DFT results

Task: estimate the r²SCAN with HSE06 band edges result for Pt_Si in ZrSiO₄ (zirconium(IV) silicate) [I4₁/amd, No. 141] (under the most favourable growth conditions for the dopant, Δμ_Pt = 0 eV and Δμ_Si = -7.11 eV relative to the elemental phases) (remark: not checked against measurements).
Answer: formation energy at the VBM for charge state +2 1.41 eV, formation energy at the VBM for charge state +1 2.18 eV, formation energy at the VBM for charge state 0 3.99 eV, formation energy at the VBM for charge state -1 7.14 eV, formation energy at the VBM for charge state -2 11.11 eV and formation energy at the VBM for charge state -3 15.94 eV

Q: What does r²SCAN+rVV10 give for SiH₂Cl₂ adsorbate on a clean TiO₂(001) substrate (anatase phase) (associative (non-dissociative) adsorption at 0.78 nm⁻²) (remark: not checked against measurements; partly dissociated, with a bond stretched by over 18%; the real surface's reconstruction is left out; the surface is metastable, as it has a lower form; at best metastable, as a reacted form is lower in r2SCAN+rVV10)?
A: The adsorption energy, negative when adsorption is favourable is -2.00 eV.